First-principles data

Within r2SCAN meta-GGA, interstitial Ag in wurtzite AlN (P63mc) (remark: the spin is unsure; a lower state may be missing; this charge state isn't settled) is found to have a local magnetic moment on the Ag atom in charge state +2, within its PAW sphere of 0.14 Bohr magnetons.
Within r2SCAN meta-GGA, Ag on Al's site in InAl7N8 (Cm) (an ordered alloy, on the 2a site with 4 N neighbours at a mean 1.91 Å) (remark: the spin is unsure; this charge state isn't settled) is found to have a local magnetic moment on the Ag atom in charge state 0, within its PAW sphere of 0.41 Bohr magnetons.
Ag on C's site in 4H-SiC (P63mc) (on the 2b site with 4 Si neighbours at a mean 1.88 Å) was studied in r2SCAN meta-GGA (remark: the spin is unsure; this charge state isn't settled), where its local magnetic moment on the Ag atom in charge state +2, within its PAW sphere equals 0.12 Bohr magnetons.